With r²SCAN, we obtain for CdSnO3 in C2/m (-1% biaxial strain in the (001) plane) an energy relative to the unstrained cell of 1.572 meV/atom and a mean in-plane stress, positive in tension of -1.580 GPa. Calculations on 2H-MoTe2 (+1.2% strain applied along the [1-100] axis) with rVV10 (remark: doubtful) yield an electron effective mass of 0.56 m_e.